First-principles data

compound; space group; case; method; remark; result
hydroxylated m-HfO2(-111) slab with 2.3 singly coordinated and 2.3 bridge-bonded OH groups per nm² of surface; -; "surface Hf atom (bonded to 6 O, and to O of the adsorbate; 1.8 Å below the adsorbate-free surface's top heavy atom) beside the adsorbed product of the step (O)2Hf(NEtMe)2* + H2O → (O)2Hf(NEtMe)(OH)* + HNEtMe (earlier: Hf(NEtMe)4 binds at O-H and loses NEtMe as HNEtMe, then the grafted group loses NEtMe as HNEtMe to another O-H), coverage 0.76 × 10¹⁴ cm⁻²"; r²SCAN+rVV10; the product may have lower forms; "smallest bond length d(Hf–O) 2.07 Å; largest bonded Hf–O distance 2.33 Å; substrate–adsorbate bond distance d(Hf–O) 2.18 Å"
freestanding 1T-PtSe2 monolayer with one Hf adatom; -; -; r²SCAN+rVV10 with spin–orbit coupling; "depends on the cell's size; the same atoms are lower as another defect; such values missed their lab check"; "acceptor ionization energy (0/-) 2.05 eV; E_CBM - E(0/-) -0.66 eV; vacuum-referenced (0/-1) charge transition level -3.70 eV"
bare rutile-phase TiO2 (110) substrate; -; "N atom (in C6H18HfN3; bonded to 2 C and Hf, and to Ti of the surface) of the adsorbed product of the step Hf(NMe2)4 → Hf(NMe2)3* + NMe2*, coverage 0.87 × 10¹⁴ cm⁻²"; r²SCAN on r²SCAN+rVV10 geometries; the product may have lower forms; "Bader atomic charge q(N) in the electronic ground state -1.28 e; Bader atomic charge q(N) in the core-hole final state, hole charge counted -1.21 e; number of electrons gained by the adsorbate on core-hole formation from Bader analysis, which overestimates the charge transfer 0.29"
isolated Tc⁰–I⁰ atom pair; -; head-on approach along the lowest potential curve found, at the stated c.m. energy; scalar-relativistic r²SCAN; not checked against measurements; "apsis of the collision at 300 eV 0.972 Å; apsis of the collision at 1000 eV 0.712 Å; apsis of the collision at 3000 eV 0.512 Å"
indium gallium oxide (amorphous, 1 In per 5 Ga); -; "O atom (bonded to 3 Ga; 2.55 Å from the defect) at interstitial H (charge +1; as a hydroxyl; nearest metals Ga at 2.5 Å, Ga at 2.5 Å, Ga at 2.7 Å, Ga at 2.8 Å and Ga at 3.1 Å)"; r²SCAN; "not checked against measurements; a learned potential made the glass; without the cell's charged background, about 0.2 eV higher per unit of positive charge; with the core hole its sign may differ"; "initial-state O 1s core-level shift (CLS) from the mean O binding energy in the defect-free film 0.35 eV; O 1s binding energy shift without final-state effects, relative to the same atom in the absence of the defect 0.15 eV"
gas-phase transition state en route from RuOF4 and H2 to the addition product RuH(OH)F4; -; on the singlet surface; ωB97X-D3(BJ); spin-contaminated; "breaking H–H bond length 1.08 Å; MBO of the breaking H–H bond 0.32; r_Ru–H (forming bond) 1.70 Å; forming-bond Ru-H Mayer BO 0.65; r_H–O (forming bond) 1.23 Å; forming-bond H-O Mayer BO 0.41"
single Mg-for-Si substitution 4.9 Å under the mixed Ni–Si termination of NiSi(111); -; cell edges b₀ < a₀ < c₀; RPBE on rescaled rev-vdW-DF2 geometries; the same calculation in rev-vdW-DF2 missed its lab check on pure metals; energy to replace one silicon atom with magnesium using the elemental solids as reservoirs 0.60 eV
vacuum-separated Hf0.5Zr0.5O2 (011) slab containing 8 cation planes and constructed from the non-centrosymmetric orthorhombic structure (space group Pca2_1); -; polar axis c, Hf and Zr in alternate planes, with 1 × (O replaced by N on the positive face and O replaced by F on the negative face) per 37 Å² cell; r²SCAN+rVV10; "not checked against measurements; the k-mesh can miss a band edge"; "ionization potential E_vac − E_VBM at the positively polarized surface 5.94 eV; ionization potential of the negatively polarized surface 6.12 eV; EA (positive polar face) 2.06 eV; P− surface electron affinity 2.24 eV; computed energy band gap (counting any surface states) 3.88 eV"
Ga2O3; C2/m; β-gallia-type structure, axes b < c < a, β = 104°, in compression along [010], other stresses relaxed; GGA-PBEsol; -; "compressive Cauchy stress at a compressive strain of 0.8% 2.13 GPa; compressive Cauchy stress at a compressive strain of 2% 5.53 GPa; compressive Cauchy stress at a compressive strain of 4% 11.7 GPa; compressive Cauchy stress at a compressive strain of 6% 18.5 GPa; compressive Cauchy stress at a compressive strain of 8% 26.1 GPa; compressive Cauchy stress at a compressive strain of 10% 34.4 GPa"
amorphous In-Ga-Zn oxide (In:Ga:Zn = 2:1:3); -; "H atom (neighbours Zn at 1.83 Å (which has 4 O), Zn at 1.88 Å (4 O); nearest O at 2.20 and 2.26 Å) with the most spin in its sphere at interstitial H (charge 0; as H on metal; nearest metals Zn at 1.8 Å, Zn at 1.9 Å, Zn at 2.6 Å, Ga at 2.6 Å and Zn at 3.0 Å)"; LAK on r²SCAN geometries; "a learned potential made the glass; the structure isn't a minimum in HSE06; this form is never the stable one in HSE06"; site-projected s spin magnetisation (PAW sphere) 0.240 electrons
amorphous InGaZnO4; -; "In atom (bonded to 6 O; 3.41 Å from the defect) at an O vacancy holding one H (charge +1; as H on metal; the missing O was bonded to 1 In and 3 Ga; nearest metals Ga at 2.0 Å, Ga at 2.3 Å, Ga at 2.4 Å, In at 2.5 Å and Ga at 3.7 Å)"; LAK on r²SCAN geometries; "such values missed their lab check, which had only other elements; a learned potential made the glass; the sign means little, as η is near 1"; ¹¹⁵In C_Q 173 MHz
amorphous Ta2O5 with 4.7 OH/nm²; -; reaction O-H* + Ru(chd)(CO)3 → O-Ru(CO)3(chd·H)* (Ru(chd)(CO)3 = tricarbonyl(1,3-cyclohexadiene)ruthenium), 1.27 nm² periodic slab, gas held at 10 Pa; transition-state theory on HSE06-D3(BJ)//r²SCAN+rVV10; "r2SCAN+rVV10 missed its lab check on sticking probabilities; one patch of a glass that a learned potential made; other bonds change too; the product can fall back, so it assumes a further step that takes 1 s; the slab has a lower form; with estimated vibrations"; "log10 of the net rate per site in s⁻¹ at 150 °C, for this reaction in the absence of competing ones -8.0; log10 of the net rate per site in s⁻¹ at 250 °C, for this reaction in the absence of competing ones -9.3; log10 of the net rate per site in s⁻¹ at 350 °C, for this reaction in the absence of competing ones -10.3; log10 of the net rate per site in s⁻¹ at 450 °C, for this reaction in the absence of competing ones -11.1"